First-principles data

1. monoclinic ZrO2(-111) hydroxylated to 4.5 bridged OH groups/nm², Zr atom (in C7H12NZr; bonded to H, N and 5 C, and to 2 O of the surface) of the adsorbed product of the step O-Zr(C5H5)(NMe2)2* → O-ZrH(C5H5)(NMe2)* + MeN=CH2 (earlier: ZrCp(NMe2)3 binds at O-H and loses NMe2 as HNMe2), coverage 0.75 per nm²: r2SCAN+rVV10 (remark: the product may have lower forms) bond length d(Zr-H) 1.95 Å, bond length d(Zr-N) 2.21 Å, length of the shortest zirconium–carbon bond 2.55 Å, longest Zr–C bond length 2.59 Å, minimum adsorbate–substrate bond length d(Zr–O) 1.93 Å, longest Zr–O bond length to the surface 2.14 Å